At the DFT (PBEsol) level, the band of the Si-H stretch of SiH bonded to three Si (one mode per cell) at the reacting site after the step SiH2Cl2(g) → SiHCl2* + H* (at the two atoms of one dimer (bare Si and bare Si)) on clean Si(001)-(2×1) surface (2.4 nm² cell) (remark: not checked against measurements; the product may have lower forms) shows a surface-normal component of the infrared intensity per cell of 6.7 km/mol.
At the rev-vdW-DF2 level, the band of the bend of OH bonded to Si (the highest in wavenumber of 4 such; one mode per cell) at the reacting site before the step O-H* + SiMe3(NMe2) → O-SiMe2(NMe2)* + CH4 on amorphous SiO2 with 4.1 OH per nm² (1.5 nm² cell) (remark: not checked against measurements; one small patch, and a learned potential made the glass) shows a surface-normal component of the infrared intensity per cell of 22 km/mol.